Calculated properties

Calculations on CaTl2I4 (C2/m) with r2SCAN yield a hole mass (harmonic mean over directions) of 2.332 m_e, a shear modulus (Hill average) of 6.83 GPa, a Young's modulus (Hill average) of 16.99 GPa, a Poisson's ratio (Hill average) of 0.244 and a longitudinal speed of sound in a polycrystal of 1.940 km/s.
Calculations on ordered In0.5Ga0.5P0.25Sb0.75 (R-3m) with SevenNet-0 (machine-learned potential) yield a bulk modulus of 47 GPa.